| Crystal | Symmetry | System | Method | Remark | Result |
|---|---|---|---|---|---|
| Ge dangling bond (backed by two Ge and one Si) with added Cl near the interface of SiO2 on relaxed Si0.25Ge0.75(001) | - | within Si0.25Ge0.75, 0.5 Å from interface no. 2 | HSE | one site in one model | total spin moment in charge state 0 0.00 μB; shortest bond distance from the Cl atom, to a neighbouring Ge, charge state 0 2.173 Å; IAO-based partial atomic charge on Cl at total charge 0 -0.29 e |
| amorphous In-Ga-O with In:Ga = 1:1 | - | Ga atom (bonded to 4 O; to 5 O without the defect; 2.53 Å from the defect) at an O vacancy with one H 4.3 Å away (charge -1; as H on metal; the missing O was bonded to 1 In and 2 Ga; the metals nearest to the vacant site are Ga at 1.6 Å, Ga at 1.7 Å, In at 1.8 Å, Ga at 2.7 Å and Ga at 4.2 Å) | LAK on r2SCAN geometries | such values missed their lab check; a learned potential made the glass; metals trap two of the electrons, and in HSE06 such forms are almost never as stable as charge +1 | ⁷¹Ga quadrupole coupling constant (C_Q) -19.6 MHz |
| polar orthorhombic (Pca21) Hf0.5Zr0.5O2 with Ba on 3.12% of the cation sites and W on 3.12% of the cation sites | - | zero external stress, one Hf15Zr15BaWO64 SQS supercell, one domain, index 1 for the long axis and 3 for the polar axis, pointing along P relative to fluorite | r²SCAN | not checked against measurements | elastic stiffness C11 259 GPa; elastic stiffness C22 366 GPa; elastic stiffness C33 351 GPa; elastic stiffness C23 121 GPa; elastic stiffness C13 70 GPa; elastic stiffness C12 104 GPa |
| β-Ga2O3 | C2/m | Os on Ga's site, on the Ga site with 6 O neighbours at a mean 2.00 Å, net spin 3 μB at charge +2 and 2 μB at charge +1 | HSE | such energies were too low in their lab check | vertical emission energy for radiative capture of an electron by the defect in charge state +2 1.45 eV; vertical absorption energy for exciting an electron from the defect at charge +1 to the conduction band 3.19 eV |
| Pca2₁ ZrO2 with 6.25% Sr on cation sites, compensated by vacancies on 3.12% of O sites | - | in-plane cell vectors of the polar phase's (001) plane scaled by 0% biaxial strain, own orientation of lowest energy, one special quasi-random Zr30Sr2O62 cell | r2SCAN+rVV10 | - | effective coordination number of Sr 6.2; d_mean(Sr), bond length 2.455 Å; effective coordination number of Zr 6.5; d_mean(Zr), bond length 2.139 Å; effective coordination number of O 3.3; d_mean(O), bond length 2.142 Å |
| HfZrO4 | Pc | La on Zr's site next to N on O's site, polar orthorhombic phase, Hf and Zr in alternate (001) planes, charge +1, spin 1/2, on the O site with 2 Hf and 2 Zr at a mean 2.19 Å, about C1 symmetry, nucleus: Hf with 7 O at 1.99 to 2.45 Å and 1 N at 2.14 Å, 2.14 Å from the atom with the most spin | DD-PBE0 on HSE06 geometries | - | Voronoi spin population of the atom -0.004 electrons |
| gas-phase addition Mo((CH3)3CN)2Cl2 + BH3 → MoH(BH2NC(CH3)3)((CH3)3CN)Cl2 | - | - | PBE0-D3(BJ)//ωB97X-D3(BJ) | not checked against measurements | relative enthalpy ΔH of the singlet TS in step 2 of 2 at 298 K (separated reactants as zero) -98.0 kJ/mol |
| gaseous diethyl ether (Et2O) | - | C atom (bonded to 3 H and C; one of 2 alike), isolated molecular species | CCSD(T) with a fixed core hole on r2SCAN+rVV10 geometries | - | C 1s XPS peak shift in binding energy, referenced to C with 4 bonded H neighbours in CH4 vapour -0.21 eV |
| near-interfacial V_O defect with one F atom added, a-La2O3 on a-SiO2 | - | 0.5 Å into the a-La2O3 from interface 1 | HSE | one site in one model; a nearby site is lower; a lower state of another sort isn't counted; a lower structure may be missing; not checked against measurements | fluorine binding energy with respect to interstitial F 4.8 Å into amorphous SiO2 (positive = bound), Fermi level at the valence-band maximum of amorphous La2O3 4.72 eV |
| amorphous InGaZnO4 quenched at 3 K/ps | - | O atom (neighbours Ga at 1.80 Å (which has 2 O), Ga at 1.87 Å (4 O), In at 2.24 Å (6 O); 2.74 Å from the defect) at an O vacancy holding one H (charge 0; as H on metal; the missing O was bonded to 2 In and 1 Ga; nearest metals Ga at 1.7 Å, In at 2.0 Å, In at 2.4 Å, Ga at 3.3 Å and Zn at 3.4 Å) | HSE06 on r2SCAN geometries | a learned potential made the glass; it may ionize in a larger cell; this form is never the stable one in HSE06 | s-channel spin population in the atom's projector augmented-wave sphere 0.002 electrons; p-orbital spin population in the atom's PAW sphere 0.054 electrons |
| reaction AlCpI2* → AlCpI* + I* on Al/Rh-terminated RhAl(110) | - | - | harmonic transition-state theory on RPBE//rev-vdW-DF2 | - | log10 of the reactive uptake coefficient per gas-surface collision at T = 300 °C -0.1 |
| amorphous In-Ga-Zn-O (In:Ga:Zn = 5:1:3) | - | O atom (neighbours Ga at 1.83 Å (which has 4 O), In at 2.07 Å (6 O), In at 2.17 Å (4 O), In at 2.37 Å (6 O); 3.84 Å from the defect) at an O vacancy holding one H (charge -1; as H on metal; the missing O was bonded to 2 In and 2 Zn; nearest metals Zn at 1.7 Å, Zn at 2.0 Å, In at 2.3 Å, In at 2.4 Å and Ga at 3.5 Å) | LAK ΔSCF on r2SCAN geometries | not checked against measurements; a learned potential made the glass; it may ionize in a larger cell; metals trap two of the electrons, and in HSE06 such forms are almost never as stable as charge +1; without the cell's charged background, about 0.2 eV higher per unit of positive charge | O 1s chemical shift in binding energy, referenced to the average of all O sites in the defect-free film 0.00 eV |
| Nb2N | P-31m | interstitial Li | RPBE on r2SCAN geometries | not checked against measurements | heat of solution of Li from bulk lithium 3.66 eV |
| amorphous SiO2 with 1.4 free OH per nm² | - | ligand transfer O* + TaF5 → O-TaF4* + F*, which hands F to a top Si atom (originally bonded to 4 O), surface unit cell of 1.45 nm² | rev-vdW-DF2//r2SCAN+rVV10 | not checked against measurements; one patch of a glass that a learned potential made; the site is in a strained three-membered ring; the surface is metastable, as it has a lower form | reactant adsorption energy before reaction (negative means binding) -1.08 eV; reaction energy from the separated reactants to the product, at the best site found -2.06 eV |
| rock-salt tantalum(IV) carbide | - | V_Ta-mediated Nb_Ta diffusion, path: the lowest for long-range travel | GGA-PBEsol | not checked against measurements | migration energy 5.60 eV |
| the reaction Cu(CH3CH(CH2)CH3)* + H* → Cu* + CH3CH(CH3)CH3* on Al/Cu-terminated η2-CuAl(001) (axes b < c < a) | - | - | harmonic transition-state theory on rev-vdW-DF2 | this method missed its lab check on barriers | base-10 logarithm of the per-site reverse rate constant in s⁻¹ at 300 °C and unit coverages 4.0 |
| aqueous equilibrium [WO3(OH)]⁻ + C2H5NO2 ⇌ [WO2(C2H4NO2)(OH)2]⁻ | - | ligand, in any protonation state: acetohydroxamate | ωB97M-V/C-PCM//B3LYP-D4 with no outer waters | not checked against measurements, and ωB97M-V/SMD's mean absolute error on binding constants is 9.3 log units | log_10 K (25 °C) 5.4 |
| GaN(10-10) with every surface Ga capped by one NH2 and every surface N by one H | - | reaction N-GaMe2* + NH3 + NH3 → N-GaMe(NH2)* + CH4 + NH3 (co-reactant's ligand exchange; following N-H* + GaMe3 → N-GaMe2* + CH4; the grafted Ga is bonded to one N and one NH2 of the surface), 0.99 nm² surface cell | r2SCAN+rVV10 | - | ZPVE correction to ΔE‡ referenced to the adsorbed reactants -0.10 eV; zero-point energy correction to the transition-state energy relative to the separated reactants 0.05 eV; zero-point correction to the co-adsorption energy of both molecules before reaction 0.15 eV; ΔE_ZPE of reaction, separated products minus separated reactants -0.01 eV |
| gas-phase reaction Al(CH3CH(CH3)O)(CH3)2 + Si(OH)3(Si(OH)3) → Al(CH3CH(CH3)O)(Si(OH)3)(CH3) + Si(OH)3(CH3) | - | second reactant: a molecular model of an oxygen vacancy, which is an Si-Si bond; surface modeled: silica | transition-state theory with Eckart tunneling on ωB97M-V//ωB97X-D3(BJ) | not checked against measurements; the pair has a much lower bound form, so the molecule may stay on the site instead; another of the model's groups binds in the highest saddle, which may lie too low; a lower saddle may exist; overstated, as the saddle lies below the reactants | log10 per-collision reaction probability (HPL, 100 °C) -10.4; log10 per-collision reaction probability (HPL, 200 °C) -10.3; log10 per-collision reaction probability (HPL, 300 °C) -10.1; log10 per-collision reaction probability (HPL, 400 °C) -10.0 |
| neodymium-doped AlN, rocksalt phase, doping level 4.17% of cation sites | - | fully relaxed, single Al46Nd2N48 SQS | r2SCAN+rVV10 | not checked against measurements | unit-cell parameter a 4.106 Å |
| polar orthorhombic Hf0.25Zr0.75O2 (space group 29) with a cation-site Ge fraction of 3.12% | - | zero stress, one Zr24Hf7GeO64 SQS supercell, coherent switching path through the t-phase | r2SCAN+rVV10 | - | mean anion shift relative to the cation sublattice 0.529 Å; path-averaged effective charge of an anion -1.95 e |
| amorphous In-Zn-O with In:Zn = 1:1 | - | O atom (bonded to 3 In and 1 Zn at 1.97 to 2.28 Å), pristine, quenched model 6 | HSE06 on r2SCAN geometries | such values missed their lab check; a learned potential made the glass | oxygen-17 quadrupolar coupling C_Q -2.81 MHz |
| hydroxylated m-HfO2(-111) with 2.3 terminal and 2.3 bridging OH groups per nm² | - | band of the symmetric C-O stretch of O bonded to C and Hf (mixed with the C-C stretch of C bonded to C and two O; one mode per cell) at the reacting site after the step OH* + CF3COOH → O2CCF3* + H2O, 1.3 nm² supercell | GGA-PBEsol | the product may have lower forms | average bond length for the stretching mode 1.264 Å |
| stibnite antimony(III) sulfide | Pnma | fluorine at the sulfur position, substitutional on Wyckoff site 4c, surrounded by 3 antimony atoms at a mean 2.75 Å, atoms taken from and returned to the pure elements | HSE | not checked against measurements | formation energy (E_F = E_g/2) -2.44 eV; preferred defect charge q with the electron chemical potential at mid-gap 1 e; defect formation energy at the valence band maximum (q = +1) -3.36 eV; defect formation energy at the valence band maximum (q = -1) -0.47 eV |
| β-trisilicon tetranitride | - | hydrogen interstitial defect next to magnesium at the silicon position, net magnetization 1 μB (q = 0), 0 μB (q = -1), metastable geometry for q = -1 | DD-r2SCAN | such values missed their lab check | photoluminescence linewidth at 0 K for recombination of a conduction-band electron with the defect in charge state 0 0.70 eV |
| amorphous In-Ga-Zn-O (In:Ga:Zn = 5:1:6) | - | O atom (bonded to 3 In and 1 Zn; 3.19 Å from the defect) at an O vacancy holding two H (charge 0; as two H on metals; the missing O was bonded to 4 Zn; nearest metals Zn at 1.9 Å, Zn at 1.9 Å, Zn at 1.9 Å, Zn at 2.2 Å and Ga at 3.5 Å) | r²SCAN | such values missed their lab check; a learned potential made the glass; the sign means little, as η is near 1 | oxygen-17 quadrupolar coupling C_Q 1.88 MHz; electric field gradient asymmetry parameter 0.97 |
| H-adatom-decorated Cr_Mo in isolated 1L 2H-MoSe2 | - | - | r2SCAN+rVV10 | - | favored charge state with the Fermi energy at the gap centre 0.00 e |
| single argon atom on a pristine suspended single-layer 1H-WSe2 membrane | - | - | rev-vdW-DF2 on r2SCAN+rVV10 geometries | r2SCAN+rVV10 missed its lab check on the few such cases measured; bonds of the sheet break open; new bonds form within the sheet; assumes that the spin changes freely; partly strain, at r2SCAN+rVV10's lattice constant | energy difference between the permeation transition state and the physisorbed state 9.97 eV; maximum energy along the penetration path relative to the in-pore well 0.134 eV |
| Al7BN8 | Cm | erbium at the aluminum position, atomically ordered alloy, substitution at the 4b Wyckoff site, 4 neighbouring N atoms, average site–N distance 1.90 Å | r2SCAN with HSE06 band edges | the carriers may be the host's own; a further charge may be stable | lower limit of the stable charge states 0.00 e |
| non-crystalline SiC hydrogenated to 42 at.% H (cell formula Si40C44H60) | - | reaction Si-CH3 + CH3OH → Si-OCH3 + CH4 of one molecule with one Si-CH3 bond, one representative site: d(Si–C) = 1.89 Å, attacked Si neighbors 4 C, leaving C neighbors 3 H + 1 Si, ∠Si–C–X = 111°, 111°, 112° from this bond | PBE0-D3(BJ) on r2SCAN+rVV10 geometries | the glass is a bond-switching model | computed E_LUMO − E_HOMO at Γ for the starting cell without the molecule 4.67 eV; computed Γ–Γ gap of the periodic cell at the reactant-complex geometry 4.67 eV; computed zone-center band gap of the transition-state supercell 4.65 eV; computed cell bandgap at the Γ point after the reaction 4.67 eV |
| the reaction Hf(NH2)(HF)F* → Hf(NH2)F* + HF* on Hf/N-terminated HfN(100) | - | - | harmonic transition-state theory on r2SCAN+rVV10//rev-vdW-DF2 | the same calculation in rev-vdW-DF2 missed its lab check on barriers; freeing the products takes more than this barrier; a reactant or product has no intact minimum | log10(k_f/s⁻¹) at 200 °C 9.2; log10(k_f/s⁻¹) at 300 °C 9.8; log10(k_f/s⁻¹) at 400 °C 10.3 |
| product complex of the gas-phase abstraction Al(CH3CH(CH3)O)(CH3)2 + O → Al(CH3C(CH3)O)(CH3)2 + OH | - | triplet electronic state | r2SCAN-D4//ωB97X-D3(BJ) | not checked against measurements | enthalpy change from the free reactants at 298 K -305.3 kJ/mol |